compound & symmetry & case & theory & result \\
\hline
SiN2 & Pa-3, cubic & +2% [111] uniaxial strain & r2SCAN meta-GGA & energy relative to the unstrained cell 7.848 meV/atom; uniaxial stress, positive in tension 17.07 GPa \\
Mg3Zn2O5 & R-3m, rhombohedral & +0.8% (0001) biaxial strain & rigid-ion Morse (force field) & energy relative to the unstrained cell 1.327 meV/atom; mean in-plane stress, positive in tension 2.811 GPa \\
B1 calcium telluride & - & -1.2% (001) biaxial strain & PET-OMat-S (machine-learned potential) & energy relative to the unstrained cell 2.896 meV/atom; mean in-plane stress, positive in tension -1.209 GPa \\
AgInAt4 & I-4, tetragonal & -1.6% (001) biaxial strain & r2SCAN meta-GGA & energy relative to the unstrained cell 0.543 meV/atom; mean in-plane stress, positive in tension -0.125 GPa \\
AlBAs2 & R3m, rhombohedral & -1% [1-100] uniaxial strain & r2SCAN meta-GGA & energy relative to the unstrained cell 0.919 meV/atom; uniaxial stress, positive in tension -1.593 GPa \\
zinc sulfide (ZnS) & P3m1, trigonal & -1% (11-20) biaxial strain & GGA-PBEsol & energy relative to the unstrained cell 1.705 meV/atom; mean in-plane stress, positive in tension -1.428 GPa \\
Ge5Si3 & Cm, monoclinic & +2% (010) biaxial strain & Tersoff (force field) & energy relative to the unstrained cell 9.710 meV/atom; mean in-plane stress, positive in tension 3.477 GPa \\
perovskite potassium zinc fluoride & Pm-3m, cubic & -1.5% (001) biaxial strain & PET-OMAD-S (machine-learned potential) & energy relative to the unstrained cell 2.886 meV/atom; mean in-plane stress, positive in tension -2.375 GPa \\
LuMgNO & P4/mmm, tetragonal & biaxially strained by +3% in the (110) plane, cell otherwise fixed & GGA-PBEsol & energy relative to the unstrained cell 25.76 meV/atom; mean in-plane stress, positive in tension 10.76 GPa \\
zinc selenide (ZnSe) & - & +3% [110] uniaxial strain & Stillinger-Weber (force field) & energy relative to the unstrained cell 5.148 meV/atom; uniaxial stress, positive in tension 2.555 GPa \\
HfZrSi2O8 & I-4, tetragonal & +1.2% (001) biaxial strain & optPBE-vdW & energy relative to the unstrained cell 3.969 meV/atom; mean in-plane stress, positive in tension 5.513 GPa \\
SnSiGe2 & Pmm2, orthorhombic & -2.4% [100] uniaxial strain & HSE06 hybrid DFT & energy relative to the unstrained cell 5.781 meV/atom; uniaxial stress, positive in tension -3.207 GPa \\
Cu2SiS3 & Imm2 & -2.25% biaxial strain in the (010) plane, other dimensions held & r2SCAN meta-GGA & energy relative to the unstrained cell 12.05 meV/atom; mean in-plane stress, positive in tension -5.183 GPa \\
GaAl5SbAs5 & P3m1, trigonal & biaxially strained by -4.5% in the (0001) plane, cell otherwise fixed & WC & energy relative to the unstrained cell 56.48 meV/atom; mean in-plane stress, positive in tension -9.169 GPa \\
Mg2ZnCdSe4 & Cm, monoclinic & +3% (010) biaxial strain & GGA-PBEsol & energy relative to the unstrained cell 12.28 meV/atom; mean in-plane stress, positive in tension 2.548 GPa \\
GeSi3 & P-6m2, hexagonal & -1% (0001) biaxial strain & GFN1-xTB (tight binding) & energy relative to the unstrained cell 2.556 meV/atom; mean in-plane stress, positive in tension -1.830 GPa \\